r2SCAN+rVV10//rev-vdW-DF2 predicts that the surface step CH2CC* + O* → CHCC* + OH* on the (111) face of molybdenum (remark: the same calculation in rev-vdW-DF2 missed its lab check) has an E_TS − E_IS, with the reactants adsorbed separately as the initial state of 1.30 eV.
optB88-vdW//rev-vdW-DF2 predicts that the reaction Ru(tmm)(CO)3* + O* → Ru(CO)3* + CH2C(CH2)CH2O* on Ru(0001) precovered with 10.1 O per nm² (1.59 nm² cell, tmm: trimethylenemethane) (remark: the same calculation in rev-vdW-DF2 missed its lab check on clean surfaces' barriers; the barrier may be far too high, as the path may not begin at the reactant's lowest pose; the barrier may be too low, as DFT didn't follow the whole path; DFT didn't follow the whole path) has an E_TS − E_IS, with the reactants adsorbed separately as the initial state of 2.13 eV.